Simulation summary

DD-PBE0 on HSE06 geometries run on monoclinic hafnium dioxide, Si-on-Hf substitution, charge -1, spin 1/2, about C1 symmetry, nucleus: O with 3 Hf at 2.07 to 2.13 Å, 2.76 Å from the atom with the most spin finished: isotropic ¹⁷O hyperfine coupling a = -45.3 MHz, axial ¹⁷O hyperfine coupling b (A∥ = a + 2b) = -4.75 MHz, quadrupole coupling eQVzz/h of ¹⁷O = 0.90 MHz, net spin on the atom (in its Voronoi cell) = 0.052 electrons
LAK on r²SCAN geometries run on Al-doped SiGe (F-43m, 6.25% of Ge sites substituted, 1.5×10²¹ cm⁻³), chemically ordered alloy, periodic neutral impurities, r2SCAN lattice of the undoped host, spin-orbit coupling neglected (remark: not checked against measurements) finished: shift of the valence band edge on doping (aligned at the host's cores) = 0.170 eV, spectral weight kept by the valence band edge = 95 %, share of the valence band edge on Al = 3.7 %, shift of the conduction band edge on doping (aligned at the host's cores) = 0.095 eV, spectral weight kept by the conduction band edge = 98 %, share of the conduction band edge on Al = 1.7 %